Relaxed structures from a DFT study of Ag on Zn's site next to interstitial H in ZnO (P63mc)

They can include metastable forms and reference structures, such as a clean host or a free molecule. Learned potentials proposed many of the starting structures, and made any amorphous part.

A periodic cell (AgHO150Zn149), relaxed in DD-r2SCAN (23.1% exact exchange):
301
Lattice="16.1289 0 0 -8.0644 13.968 0 0 0 15.5288" pbc="T T T"
Zn 9.677 1.865 -0.001
Zn -3.23 7.452 -0.001
Zn 6.454 7.452 -0.001
Zn -4.838 10.232 0.011
Zn 1.612 10.242 -0.002
Zn 8.063 10.232 0.011
Zn -3.227 13.042 0.012
Zn 6.451 13.042 0.012
Zn -0.057 1.884 0.08
Zn 3.281 1.884 0.08
Zn -6.452 12.992 0.062
O -0.04 1.884 2.048
O 3.264 1.884 2.048
O 6.461 1.863 1.967
O 9.677 1.865 1.967
O 12.892 1.863 1.967
O -1.619 4.665 1.965
O 1.612 4.66 1.965
O 4.844 4.665 1.965
O 8.065 4.658 1.961
O 11.288 4.658 1.961
O -3.229 7.451 1.967
O -0.001 7.453 1.964
O 3.226 7.453 1.964
O 6.454 7.451 1.967
O 9.677 7.45 1.964
O -4.836 10.237 1.976
O -1.612 10.241 1.966
O 1.612 10.243 1.968
O 4.837 10.241 1.966
O 8.06 10.237 1.976
O -6.452 12.992 2.037
O -3.225 13.033 1.979
O 0.001 13.035 1.967
O 3.223 13.035 1.967
O 6.449 13.033 1.979
Zn 1.612 0.93 2.532
Zn 4.863 0.925 2.611
Zn 8.07 0.929 2.584
Zn 11.284 0.929 2.584
Zn 14.49 0.925 2.611
Zn 6.453 3.726 2.579
Zn 9.677 3.727 2.581
Zn 12.901 3.726 2.579
Zn -0.005 3.751 2.605
Zn 3.229 3.751 2.605
Zn -1.615 6.525 2.583
Zn 1.612 6.523 2.578
Zn 4.839 6.525 2.583
Zn 8.065 6.517 2.582
Zn 11.288 6.517 2.582
Zn -3.221 9.309 2.589
Zn 0.001 9.312 2.586
Zn 3.224 9.312 2.586
Zn 6.445 9.309 2.589
Zn 9.677 9.309 2.588
Zn -4.826 12.093 2.618
Zn -1.607 12.101 2.585
Zn 1.612 12.104 2.587
Zn 4.831 12.101 2.585
Zn 8.05 12.093 2.618
O 1.612 0.928 4.538
O 6.455 3.727 4.548
O 12.898 3.727 4.548
O 1.612 6.527 4.547
O 4.851 0.927 4.577
O 8.068 0.929 4.553
O 11.285 0.929 4.553
O 14.502 0.927 4.577
O -0.003 3.739 4.572
O 3.228 3.739 4.572
O 9.677 3.725 4.551
O -1.614 6.523 4.552
O 4.838 6.523 4.552
O 8.064 6.518 4.552
O 11.289 6.518 4.552
O -3.222 9.31 4.557
O 0 9.312 4.555
O 3.224 9.312 4.555
O 6.447 9.31 4.557
O 9.677 9.306 4.556
O -4.833 12.097 4.585
O -1.606 12.1 4.553
O 1.612 12.104 4.556
O 4.83 12.1 4.553
O 8.057 12.097 4.585
Zn 0.003 1.862 5.147
Zn 3.221 1.862 5.147
Zn 6.462 1.869 5.172
Zn 9.677 1.864 5.171
Zn 12.891 1.869 5.172
Zn -1.623 4.661 5.171
Zn 1.612 4.669 5.171
Zn 4.848 4.661 5.171
Zn 8.066 4.656 5.17
Zn 11.288 4.656 5.17
Zn -3.227 7.447 5.172
Zn 6.451 7.447 5.172
Zn 9.677 7.443 5.172
Zn 0 7.45 5.171
Zn 3.225 7.45 5.171
Zn -4.838 10.23 5.175
Zn -1.61 10.241 5.175
Zn 1.612 10.243 5.174
Zn 4.835 10.241 5.175
Zn 8.063 10.23 5.175
Zn -6.452 13.044 5.166
Zn -3.214 13.032 5.174
Zn 0.002 13.037 5.174
Zn 3.222 13.037 5.174
Zn 6.438 13.032 5.174
O -0.003 1.865 7.127
O 3.227 1.865 7.127
O 6.462 1.868 7.137
O 9.677 1.863 7.14
O 12.891 1.868 7.137
O -1.624 4.661 7.137
O 1.612 4.668 7.135
O 4.849 4.661 7.137
O 8.066 4.655 7.139
O 11.287 4.655 7.139
O -3.228 7.447 7.141
O 6.452 7.447 7.141
O 9.677 7.444 7.142
O 0 7.451 7.141
O 3.224 7.451 7.141
O -4.838 10.228 7.144
O -1.611 10.242 7.145
O 1.612 10.243 7.144
O 4.835 10.242 7.145
O 8.063 10.228 7.144
O -3.214 13.03 7.139
O 0.002 13.037 7.143
O 3.223 13.037 7.143
O 6.438 13.03 7.139
O -6.452 13.034 7.153
Zn 1.612 0.946 7.734
Zn 4.845 0.933 7.73
Zn 14.508 0.933 7.73
Zn -0.003 3.733 7.733
Zn 3.227 3.733 7.733
Zn -4.824 12.095 7.725
Zn 8.048 12.095 7.725
Zn 8.066 0.932 7.761
Zn 11.287 0.932 7.761
Zn 6.454 3.725 7.762
Zn 9.677 3.723 7.758
Zn 12.899 3.725 7.762
Zn -1.612 6.519 7.757
Zn 1.612 6.522 7.765
Zn 4.837 6.519 7.757
Zn 8.063 6.514 7.758
Zn 11.29 6.514 7.758
Zn -3.22 9.306 7.759
Zn 0.001 9.31 7.761
Zn 3.223 9.31 7.761
Zn 6.444 9.306 7.759
Zn 9.677 9.302 7.76
Zn -1.605 12.103 7.765
Zn 1.612 12.105 7.76
Zn 4.829 12.103 7.765
O 1.612 0.93 9.722
O 4.856 0.918 9.693
O 8.067 0.93 9.728
O 11.286 0.93 9.728
O 14.497 0.918 9.693
O 0 3.748 9.696
O 3.224 3.748 9.696
O 6.451 3.722 9.73
O 9.677 3.725 9.728
O 12.902 3.722 9.73
O -1.613 6.524 9.725
O 1.612 6.525 9.734
O 4.837 6.524 9.725
O 8.064 6.516 9.728
O 11.289 6.516 9.728
O -3.22 9.307 9.729
O 0 9.312 9.732
O 3.224 9.312 9.732
O 6.444 9.307 9.729
O 9.677 9.308 9.731
O -4.817 12.088 9.705
O -1.607 12.101 9.735
O 1.612 12.104 9.73
O 4.831 12.101 9.735
O 8.041 12.088 9.704
Zn -6.452 13.013 10.173
Zn -0.021 1.875 10.299
Zn 3.245 1.875 10.299
Zn 6.448 1.859 10.349
Zn 9.677 1.863 10.346
Zn 12.905 1.859 10.349
Zn -1.613 4.657 10.338
Zn 1.612 4.654 10.339
Zn 4.837 4.657 10.338
Zn 8.063 4.652 10.347
Zn 11.29 4.652 10.347
Zn -3.226 7.444 10.343
Zn -0.002 7.449 10.348
Zn 3.226 7.449 10.348
Zn 6.451 7.444 10.343
Zn 9.677 7.442 10.347
Zn -4.834 10.23 10.336
Zn -1.611 10.241 10.349
Zn 1.612 10.243 10.346
Zn 4.835 10.241 10.349
Zn 8.058 10.23 10.336
Zn -3.219 13.043 10.335
Zn 0.003 13.04 10.346
Zn 3.221 13.04 10.346
Zn 6.443 13.043 10.335
O -0.252 2.002 12.203
O 3.477 2.002 12.203
O -6.452 12.798 12.207
O 6.503 1.865 12.316
O 9.677 1.866 12.315
O 12.85 1.865 12.316
O -1.661 4.715 12.306
O 1.612 4.666 12.317
O 4.886 4.715 12.306
O 8.072 4.66 12.317
O 11.282 4.66 12.317
O 9.677 7.446 12.317
O -3.239 7.458 12.313
O -0.001 7.46 12.32
O 3.225 7.46 12.32
O 6.463 7.458 12.313
O -4.834 10.216 12.31
O -1.614 10.247 12.322
O 1.612 10.244 12.317
O 4.839 10.247 12.322
O 8.058 10.216 12.31
O -3.219 13.038 12.314
O 0.006 13.034 12.319
O 3.218 13.034 12.319
O 6.443 13.038 12.314
H -6.452 13.725 12.475
Zn 4.885 0.939 12.943
Zn 8.085 0.926 12.941
Zn 11.268 0.926 12.941
Zn 14.468 0.939 12.943
Zn 6.457 3.723 12.925
Zn 9.677 3.724 12.933
Zn 12.896 3.723 12.925
Zn -0.057 3.798 12.921
Zn 3.281 3.798 12.921
Zn 1.612 6.529 12.934
Zn 8.065 6.515 12.933
Zn 11.288 6.515 12.933
Zn -1.624 6.553 12.94
Zn 4.849 6.553 12.94
Zn -3.216 9.302 12.938
Zn 0.002 9.318 12.937
Zn 3.222 9.318 12.937
Zn 6.44 9.302 12.938
Zn 9.677 9.299 12.937
Zn -1.599 12.108 12.937
Zn 1.612 12.101 12.939
Zn 4.823 12.108 12.937
Zn -4.741 12.034 12.966
Zn 7.965 12.034 12.966
Ag 1.612 1.566 13.251
O 4.848 0.93 14.917
O 8.07 0.926 14.912
O 11.283 0.926 14.912
O 14.505 0.93 14.917
O -0.011 3.727 14.906
O 3.236 3.727 14.906
O 6.452 3.726 14.902
O 9.677 3.725 14.906
O 12.901 3.726 14.902
O -1.615 6.529 14.91
O 1.612 6.516 14.906
O 4.84 6.529 14.91
O 8.064 6.521 14.906
O 11.29 6.521 14.906
O -3.227 9.315 14.908
O -0.001 9.314 14.907
O 3.225 9.314 14.907
O 6.451 9.315 14.908
O 9.677 9.314 14.908
O -4.84 12.099 14.91
O -1.619 12.108 14.908
O 1.612 12.103 14.909
O 4.844 12.108 14.908
O 8.064 12.099 14.91
O 1.612 0.923 15.334
Zn 6.464 1.866 15.525
Zn 12.889 1.866 15.525
Zn 1.612 4.648 15.519
Zn -1.622 4.666 15.524
Zn 4.847 4.666 15.524
Zn 8.064 4.657 15.519
Zn 11.289 4.657 15.519
Zn 9.677 7.447 15.523
Zn 0.002 7.451 15.524
Zn 3.222 7.451 15.524
Zn -1.612 10.244 15.525
Zn 4.836 10.244 15.525
Zn -0.001 13.034 15.526
Zn 3.225 13.034 15.526

A periodic cell (AgHO150Zn149, charge +1, net moment 1 μB), relaxed in r2SCAN:
301
Lattice="16.1778 0 0 -8.0889 14.0103 0 0 0 15.6339" pbc="T T T"
Zn -0.031 1.877 0.024
Zn 3.266 1.877 0.024
Zn 6.491 1.875 0.016
Zn 9.706 1.871 0.008
Zn 12.922 1.875 0.016
Zn -1.638 4.682 0.017
Zn 1.617 4.669 0.011
Zn 4.873 4.682 0.017
Zn -3.242 7.477 0.006
Zn 0.002 7.47 0.003
Zn 3.232 7.47 0.003
Zn 6.477 7.477 0.006
Zn -4.856 10.267 0.018
Zn -1.614 10.269 0.003
Zn 1.617 10.268 0.001
Zn 4.848 10.269 0.003
Zn 8.09 10.267 0.018
Zn -3.223 13.07 0.028
Zn 0.004 13.07 0.006
Zn 3.231 13.07 0.006
Zn 6.458 13.07 0.028
O -0.003 1.87 1.989
O 3.237 1.87 1.989
O 6.472 1.87 1.988
O 9.706 1.869 1.981
O 12.94 1.87 1.988
O -1.62 4.671 1.987
O 1.617 4.664 1.983
O 4.854 4.671 1.987
O 8.089 4.673 1.972
O 11.324 4.673 1.972
O -3.238 7.477 1.98
O 0.001 7.469 1.978
O 3.234 7.469 1.978
O 6.472 7.477 1.98
O 9.706 7.478 1.972
O -4.857 10.284 1.987
O -1.618 10.274 1.978
O 1.617 10.271 1.976
O 4.852 10.274 1.978
O 8.091 10.284 1.987
O -6.472 13.091 1.962
O -3.238 13.077 1.996
O -0.001 13.074 1.98
O 3.235 13.074 1.98
O 6.473 13.077 1.996
Zn 1.617 0.941 2.626
Zn 4.859 0.937 2.622
Zn 8.092 0.931 2.608
Zn 11.32 0.931 2.608
Zn 14.553 0.937 2.622
Zn -0.003 3.742 2.621
Zn 3.238 3.742 2.621
Zn 6.477 3.74 2.611
Zn 9.706 3.739 2.603
Zn 12.935 3.74 2.611
Zn -1.62 6.544 2.609
Zn 1.617 6.537 2.609
Zn 4.854 6.544 2.609
Zn 8.091 6.539 2.603
Zn 11.321 6.539 2.603
Zn -3.236 9.344 2.609
Zn 0.001 9.338 2.606
Zn 3.234 9.338 2.606
Zn 6.47 9.344 2.609
Zn 9.706 9.339 2.611
Zn -4.861 12.15 2.618
Zn -1.614 12.138 2.612
Zn 1.617 12.138 2.607
Zn 4.848 12.138 2.612
Zn 8.095 12.15 2.618
O 1.617 0.937 4.6
O 4.849 0.937 4.596
O 8.089 0.932 4.583
O 11.323 0.932 4.583
O 14.563 0.937 4.596
O -0.001 3.734 4.595
O 3.235 3.734 4.595
O 6.472 3.738 4.585
O 9.706 3.737 4.578
O 12.94 3.738 4.585
O -1.618 6.539 4.584
O 1.617 6.535 4.584
O 4.853 6.539 4.584
O 8.089 6.539 4.578
O 11.323 6.539 4.578
O -3.237 9.344 4.584
O 0 9.338 4.581
O 3.235 9.338 4.581
O 6.471 9.344 4.584
O 9.706 9.342 4.585
O -1.618 12.141 4.586
O 1.617 12.139 4.582
O 4.853 12.141 4.586
O -4.863 12.15 4.594
O 8.097 12.15 4.594
Zn -0.001 1.871 5.231
Zn 3.236 1.871 5.231
Zn 6.476 1.871 5.208
Zn 9.706 1.87 5.205
Zn 12.936 1.871 5.208
Zn -1.623 4.673 5.212
Zn 1.617 4.673 5.217
Zn 4.857 4.673 5.212
Zn 8.091 4.673 5.207
Zn 11.321 4.673 5.207
Zn -3.239 7.473 5.205
Zn 0.001 7.472 5.21
Zn 3.234 7.472 5.21
Zn 6.473 7.473 5.205
Zn 9.706 7.471 5.207
Zn -4.854 10.275 5.208
Zn -1.615 10.272 5.21
Zn 1.617 10.272 5.209
Zn 4.85 10.272 5.21
Zn 8.089 10.275 5.208
Zn -6.472 13.084 5.243
Zn -3.232 13.075 5.209
Zn 0.002 13.075 5.21
Zn 3.232 13.075 5.21
Zn 6.467 13.075 5.209
O 0 1.868 7.215
O 3.234 1.868 7.215
O 6.476 1.869 7.184
O 9.706 1.869 7.181
O 12.936 1.869 7.184
O -1.622 4.671 7.189
O 1.617 4.67 7.195
O 4.857 4.671 7.189
O 8.09 4.671 7.183
O 11.322 4.671 7.183
O -3.239 7.472 7.181
O 0.002 7.47 7.187
O 3.233 7.47 7.187
O 6.474 7.472 7.181
O 9.706 7.472 7.183
O -4.854 10.274 7.186
O -1.616 10.272 7.187
O 1.617 10.271 7.186
O 4.85 10.272 7.187
O 8.089 10.274 7.186
O -6.472 13.089 7.23
O -3.23 13.073 7.187
O 0.001 13.074 7.186
O 3.233 13.074 7.186
O 6.464 13.073 7.187
Zn 4.868 0.93 7.803
Zn 8.094 0.932 7.808
Zn 11.318 0.932 7.808
Zn 14.544 0.93 7.803
Zn 1.617 0.95 7.846
Zn -0.005 3.749 7.814
Zn 3.24 3.749 7.814
Zn 6.477 3.736 7.811
Zn 9.706 3.736 7.809
Zn 12.935 3.736 7.811
Zn -1.621 6.543 7.805
Zn 1.617 6.541 7.819
Zn 4.855 6.543 7.805
Zn 8.089 6.537 7.809
Zn 11.323 6.537 7.809
Zn -3.233 9.338 7.806
Zn 0.001 9.338 7.813
Zn 3.233 9.338 7.813
Zn 6.467 9.337 7.806
Zn 9.706 9.336 7.807
Zn -4.839 12.135 7.805
Zn -1.61 12.137 7.814
Zn 1.617 12.138 7.811
Zn 4.844 12.137 7.814
Zn 8.074 12.135 7.805
O 4.876 0.921 9.783
O 8.095 0.926 9.784
O 11.317 0.926 9.784
O 14.536 0.921 9.783
O -0.007 3.75 9.797
O 3.241 3.75 9.797
O 6.476 3.731 9.789
O 9.706 3.734 9.786
O 12.936 3.731 9.789
O -1.62 6.548 9.782
O 1.617 6.533 9.8
O 4.855 6.548 9.782
O 8.089 6.537 9.786
O 11.323 6.537 9.786
O -3.231 9.34 9.784
O 0.001 9.335 9.791
O 3.233 9.335 9.791
O 6.466 9.34 9.784
O 9.706 9.34 9.787
O -4.841 12.138 9.794
O -1.611 12.135 9.793
O 1.617 12.134 9.789
O 4.845 12.135 9.793
O 8.075 12.138 9.793
O 1.617 0.956 9.867
Zn -6.472 13.06 10.311
Zn -0.059 1.886 10.394
Zn 3.293 1.885 10.394
Zn 6.492 1.867 10.421
Zn 9.706 1.868 10.413
Zn 12.921 1.867 10.421
Zn -1.638 4.685 10.405
Zn 1.617 4.671 10.422
Zn 4.873 4.685 10.405
Zn 8.093 4.67 10.415
Zn 11.319 4.67 10.415
Zn -3.241 7.472 10.409
Zn -0.003 7.47 10.416
Zn 3.237 7.47 10.416
Zn 6.475 7.472 10.409
Zn 9.706 7.468 10.414
Zn -4.849 10.258 10.406
Zn -1.614 10.266 10.415
Zn 1.617 10.269 10.415
Zn 4.848 10.267 10.415
Zn 8.084 10.258 10.406
Zn -3.218 13.071 10.416
Zn 0.007 13.074 10.415
Zn 3.228 13.074 10.415
Zn 6.452 13.071 10.416
O 6.542 1.872 12.395
O 9.706 1.874 12.389
O 12.87 1.872 12.395
O -0.328 2.009 12.359
O 3.563 2.009 12.359
O 1.617 4.646 12.414
O -1.691 4.738 12.382
O 4.925 4.738 12.382
O 8.101 4.677 12.391
O 11.311 4.677 12.391
O -3.253 7.479 12.386
O 0 7.465 12.398
O 3.234 7.465 12.398
O 6.488 7.479 12.386
O 9.706 7.468 12.391
O -4.846 10.232 12.386
O 8.08 10.232 12.386
O -1.615 10.264 12.397
O 1.617 10.265 12.395
O 4.849 10.264 12.397
O -6.472 12.816 12.353
O -3.216 13.065 12.401
O 0.009 13.069 12.396
O 3.225 13.069 12.396
O 6.45 13.065 12.401
H -6.472 13.701 12.754
Zn 8.127 0.919 13.038
Zn 11.285 0.919 13.038
Ag 1.617 1.694 12.956
Zn 6.498 3.735 13.022
Zn 9.706 3.735 13.024
Zn 12.914 3.735 13.022
Zn 1.617 6.544 13.027
Zn 8.093 6.536 13.022
Zn 11.319 6.536 13.023
Zn -1.64 6.586 13.036
Zn 4.874 6.586 13.036
Zn -3.222 9.323 13.032
Zn 0.006 9.334 13.026
Zn 3.229 9.334 13.026
Zn 6.456 9.323 13.032
Zn 9.706 9.321 13.028
Zn -1.584 12.123 13.031
Zn 1.617 12.126 13.028
Zn 4.819 12.123 13.03
Zn 4.984 0.898 13.07
Zn 14.428 0.898 13.071
Zn -0.101 3.875 13.051
Zn 3.336 3.875 13.051
Zn -4.726 12.038 13.066
Zn 7.96 12.038 13.066
O 4.867 0.926 15.03
O 8.093 0.927 15.014
O 11.319 0.927 15.014
O 14.545 0.926 15.03
O 1.617 0.959 15.037
O -0.012 3.743 15.012
O 3.246 3.743 15.012
O 6.472 3.735 15.003
O 9.706 3.734 15.003
O 12.94 3.735 15.003
O -1.622 6.545 15.011
O 1.617 6.53 15.003
O 4.856 6.545 15.011
O 8.088 6.542 15.002
O 11.324 6.542 15.002
O -3.239 9.347 15.008
O 0 9.335 15.003
O 3.235 9.335 15.003
O 6.474 9.347 15.008
O 9.706 9.348 15.004
O -4.852 12.148 15.013
O -1.619 12.139 15.006
O 1.617 12.135 15.005
O 4.853 12.139 15.006
O 8.086 12.148 15.013
Zn 8.092 4.674 15.629
Zn 11.32 4.674 15.629
Zn 9.706 7.473 15.63
Zn -6.472 13.082 15.625

A periodic cell (AgHO150Zn149), relaxed in r2SCAN:
301
Lattice="16.1778 0 0 -8.0889 14.0103 0 0 0 15.6339" pbc="T T T"
Zn 6.484 1.872 -0.001
Zn 9.706 1.871 0.001
Zn 12.928 1.872 -0.001
Zn -1.629 4.682 -0.002
Zn 4.863 4.682 -0.002
Zn -3.24 7.474 0.002
Zn 6.474 7.474 0.002
Zn -4.852 10.261 0.014
Zn -1.617 10.276 -0.001
Zn 1.617 10.274 0.002
Zn 4.851 10.276 -0.001
Zn 8.086 10.261 0.014
Zn -3.236 13.082 0.015
Zn 0 13.074 0.001
Zn 3.235 13.074 0.001
Zn 6.47 13.082 0.015
Zn -0.062 1.893 0.081
Zn 3.296 1.893 0.081
Zn -6.472 13.023 0.065
O 6.481 1.868 1.976
O 9.706 1.871 1.977
O 12.931 1.868 1.976
O -1.625 4.68 1.975
O 1.617 4.675 1.975
O 4.859 4.68 1.975
O 8.09 4.672 1.971
O 11.322 4.672 1.971
O -3.239 7.474 1.977
O -0.001 7.476 1.975
O 3.236 7.476 1.975
O 6.473 7.474 1.977
O 9.706 7.472 1.975
O -4.85 10.268 1.985
O -1.617 10.273 1.976
O 1.617 10.274 1.978
O 4.851 10.273 1.976
O 8.084 10.268 1.985
O -6.472 13.029 2.048
O -3.234 13.073 1.989
O 0.001 13.074 1.977
O 3.233 13.074 1.977
O 6.469 13.073 1.989
O -0.041 1.891 2.058
O 3.275 1.891 2.058
Zn 1.617 0.932 2.548
Zn 4.878 0.928 2.632
Zn 8.094 0.932 2.604
Zn 11.318 0.932 2.604
Zn 14.534 0.928 2.632
Zn 6.472 3.738 2.599
Zn 9.706 3.739 2.602
Zn 12.94 3.738 2.599
Zn -0.005 3.763 2.625
Zn 3.239 3.763 2.625
Zn -1.62 6.545 2.604
Zn 1.617 6.544 2.599
Zn 4.854 6.545 2.604
Zn 8.089 6.537 2.603
Zn 11.322 6.537 2.603
Zn -3.23 9.337 2.609
Zn 0.001 9.341 2.606
Zn 3.233 9.341 2.606
Zn 6.464 9.337 2.609
Zn 9.706 9.337 2.608
Zn -4.84 12.129 2.638
Zn -1.612 12.138 2.606
Zn 1.617 12.141 2.607
Zn 4.846 12.138 2.606
Zn 8.074 12.129 2.638
O 1.617 0.931 4.562
O 4.866 0.93 4.604
O 8.092 0.932 4.58
O 11.319 0.932 4.58
O 14.546 0.93 4.604
O -0.003 3.75 4.599
O 6.474 3.739 4.575
O 9.706 3.736 4.579
O 12.937 3.739 4.575
O 3.238 3.75 4.599
O -1.619 6.543 4.58
O 1.617 6.547 4.575
O 4.853 6.543 4.58
O 8.088 6.537 4.58
O 11.324 6.537 4.58
O -3.232 9.338 4.585
O 0 9.341 4.582
O 3.234 9.341 4.583
O 6.466 9.338 4.585
O 9.706 9.334 4.584
O -4.847 12.134 4.612
O -1.61 12.137 4.581
O 1.617 12.141 4.583
O 4.845 12.137 4.581
O 8.081 12.134 4.612
Zn 0.004 1.867 5.183
Zn 3.23 1.867 5.183
Zn 6.482 1.875 5.21
Zn 9.706 1.87 5.21
Zn 12.93 1.875 5.21
Zn -1.628 4.675 5.209
Zn 1.617 4.683 5.209
Zn 4.862 4.675 5.209
Zn 8.09 4.67 5.209
Zn 11.322 4.67 5.209
Zn -3.237 7.469 5.21
Zn -0.001 7.473 5.21
Zn 3.235 7.473 5.21
Zn 6.471 7.469 5.21
Zn 9.706 7.466 5.211
Zn -4.853 10.261 5.214
Zn -1.616 10.272 5.213
Zn 1.617 10.274 5.212
Zn 4.85 10.272 5.213
Zn 8.087 10.261 5.214
Zn -6.472 13.084 5.201
Zn -3.224 13.071 5.212
Zn 0.002 13.077 5.212
Zn 3.232 13.077 5.212
Zn 6.458 13.071 5.212
O -0.003 1.871 7.17
O 3.237 1.871 7.17
O 6.481 1.874 7.183
O 9.706 1.868 7.185
O 12.931 1.874 7.183
O -1.629 4.675 7.183
O 1.617 4.682 7.18
O 4.863 4.675 7.183
O 8.09 4.669 7.185
O 11.322 4.669 7.185
O -3.237 7.469 7.186
O 0 7.474 7.186
O 3.234 7.474 7.186
O 6.471 7.469 7.186
O 9.706 7.466 7.187
O -4.853 10.259 7.19
O -1.616 10.273 7.19
O 1.617 10.274 7.189
O 4.85 10.273 7.19
O 8.087 10.259 7.19
O -6.472 13.073 7.194
O -3.224 13.07 7.185
O 0.001 13.076 7.188
O 3.233 13.076 7.188
O 6.458 13.07 7.185
Zn 1.617 0.947 7.786
Zn 4.86 0.936 7.785
Zn 8.09 0.934 7.817
Zn 11.321 0.934 7.817
Zn 14.552 0.936 7.786
Zn -0.003 3.744 7.787
Zn 3.237 3.744 7.787
Zn 6.473 3.737 7.818
Zn 9.706 3.735 7.814
Zn 12.938 3.737 7.818
Zn -1.617 6.539 7.814
Zn 1.617 6.542 7.82
Zn 4.851 6.539 7.814
Zn 8.087 6.534 7.814
Zn 11.325 6.534 7.814
Zn -3.23 9.334 7.815
Zn 0.001 9.339 7.817
Zn 3.233 9.339 7.817
Zn 6.464 9.334 7.815
Zn 9.706 9.33 7.816
Zn -4.839 12.132 7.781
Zn -1.61 12.14 7.821
Zn 1.617 12.142 7.816
Zn 4.844 12.14 7.821
Zn 8.074 12.132 7.781
O 1.617 0.933 9.78
O 4.87 0.921 9.756
O 8.091 0.933 9.791
O 11.321 0.933 9.791
O 14.542 0.921 9.756
O 6.47 3.734 9.793
O 9.706 3.736 9.791
O 12.942 3.734 9.793
O 0.001 3.758 9.758
O 3.233 3.758 9.758
O -1.617 6.543 9.788
O 1.617 6.545 9.796
O 4.851 6.543 9.788
O 8.088 6.535 9.791
O 11.323 6.535 9.791
O -3.229 9.335 9.792
O 0 9.341 9.794
O 3.234 9.341 9.794
O 6.463 9.335 9.792
O 9.706 9.335 9.794
O -4.832 12.124 9.768
O -1.612 12.138 9.798
O 1.617 12.141 9.793
O 4.846 12.138 9.798
O 8.066 12.124 9.768
Zn -6.472 13.054 10.249
Zn -0.018 1.879 10.369
Zn 3.252 1.879 10.369
Zn 6.466 1.864 10.422
Zn 9.706 1.869 10.418
Zn 12.945 1.864 10.422
Zn -1.616 4.67 10.413
Zn 1.617 4.669 10.411
Zn 4.85 4.67 10.413
Zn 8.087 4.666 10.42
Zn 11.325 4.666 10.42
Zn -3.236 7.465 10.416
Zn -0.002 7.472 10.421
Zn 3.236 7.472 10.421
Zn 6.47 7.466 10.416
Zn 9.706 7.464 10.42
Zn -4.848 10.26 10.409
Zn -1.616 10.272 10.422
Zn 1.617 10.275 10.419
Zn 4.85 10.272 10.422
Zn 8.082 10.26 10.409
Zn -3.229 13.083 10.408
Zn 0.003 13.08 10.419
Zn 3.231 13.08 10.419
Zn 6.463 13.083 10.408
O -0.245 2.003 12.281
O 3.479 2.003 12.28
O -6.472 12.841 12.289
O 6.52 1.87 12.396
O 9.706 1.872 12.394
O 12.892 1.87 12.396
O -1.662 4.727 12.388
O 1.617 4.684 12.396
O 4.896 4.727 12.388
O 8.095 4.673 12.397
O 11.317 4.673 12.397
O -3.248 7.48 12.393
O -0.001 7.483 12.4
O 3.235 7.483 12.4
O 6.482 7.48 12.393
O 9.706 7.468 12.397
O -4.85 10.246 12.39
O 8.084 10.246 12.39
O -1.619 10.278 12.402
O 1.617 10.276 12.397
O 4.853 10.278 12.402
O -3.228 13.078 12.394
O 0.006 13.073 12.399
O 3.228 13.073 12.399
O 6.462 13.078 12.394
H -6.472 13.779 12.572
Zn 4.895 0.941 13.032
Zn 8.108 0.929 13.031
Zn 11.303 0.929 13.031
Zn 14.517 0.941 13.032
Zn 6.475 3.734 13.015
Zn 9.706 3.735 13.023
Zn 12.937 3.734 13.015
Zn -0.05 3.804 13.012
Zn 3.284 3.804 13.012
Zn 8.089 6.534 13.024
Zn 11.323 6.534 13.024
Zn -1.628 6.572 13.03
Zn 1.617 6.55 13.025
Zn 4.862 6.572 13.03
Zn -3.226 9.33 13.029
Zn 0.002 9.347 13.028
Zn 3.232 9.347 13.028
Zn 6.46 9.33 13.029
Zn 9.706 9.326 13.028
Zn -1.604 12.145 13.028
Zn 1.617 12.138 13.029
Zn 4.838 12.145 13.028
Zn -4.755 12.071 13.056
Zn 7.989 12.071 13.056
Ag 1.617 1.567 13.371
O 4.863 0.933 15.013
O 8.095 0.929 15.009
O 11.317 0.929 15.009
O 14.549 0.933 15.013
O -0.012 3.742 15.005
O 3.246 3.742 15.005
O 6.471 3.737 14.999
O 9.706 3.736 15.003
O 12.94 3.737 14.999
O -1.62 6.549 15.008
O 1.617 6.537 15.004
O 4.854 6.549 15.008
O 8.088 6.541 15.003
O 11.324 6.541 15.003
O -3.236 9.343 15.006
O 0 9.343 15.005
O 3.234 9.343 15.005
O 6.47 9.343 15.006
O 9.706 9.342 15.006
O -4.853 12.134 15.008
O -1.624 12.145 15.006
O 1.617 12.14 15.006
O 4.858 12.145 15.006
O 8.087 12.134 15.008
O 1.617 0.922 15.458
Zn 1.617 4.664 15.628
Zn 8.089 4.671 15.627
Zn 11.323 4.671 15.627
Zn 0.002 7.474 15.632
Zn 3.232 7.474 15.632
Zn 9.706 7.469 15.632
